DFT results

gaseous NbBrF4 / ωB97X-D3(BJ) / total dipole moment: 1.09 D